Simulation summary

crystal	symmetry	method	VB1–VB2 splitting [eV]
orthorhombic Cs2AgZn(SCN)5	Pmn2_1, No. 31	r²SCAN	0.00
C13H10N4O	P-1	r²SCAN+rVV10	0.05
orthorhombic Cs2ZrP2 (cesium zirconium phosphide)	Ibam, No. 72	r²SCAN+rVV10	0.54
triclinic C3H7N5O6	P-1, No. 2	r²SCAN+rVV10	0.00